Computed values

| compound | space group | system | functional | remark | result |
|---|---|---|---|---|---|
| Ta2O3(TeO3)2 | P2_1/c | native Ta interstitial (Ta_i) | r2SCAN with HSE06 band edges | - | E(0/-1) - E_VBM 3.35 eV; E_CBM - E(0/-1) 1.32 eV |
| LiNbO3-type ZnGeO3 | R3c | native O interstitial (O_i) | r2SCAN with HSE06 band edges | - | E(+2/+1) - E_VBM 0.71 eV; E_CBM - E(+2/+1) 2.96 eV; E(+1/0) - E_VBM 1.06 eV; E_CBM - E(+1/0) 2.62 eV; E(0/-2) - E_VBM 3.20 eV; E_CBM - E(0/-2) 0.48 eV |
| Rb2Te3 | Pnma | O substitutional on Te (O_Te), 4c (0.24, 0.25, 0.78) | r2SCAN+rVV10 with HSE06 band edges | further charges may be stable | E(+1/0) - E_VBM 0.35 eV; E_CBM - E(+1/0) 1.03 eV; E(0/-2) - E_VBM 1.07 eV; E_CBM - E(0/-2) 0.32 eV |
| ordered In1.5Ga0.5O3 | Ia-3 | native Ga interstitial (Ga_i) | HSE06 | further charges may be stable | E(+3/+2) - E_VBM 2.54 eV; E_CBM - E(+3/+2) 0.21 eV; E(+2/+1) - E_VBM 2.65 eV; E_CBM - E(+2/+1) 0.09 eV; E(+1/0) - E_VBM 2.72 eV; E_CBM - E(+1/0) 0.02 eV |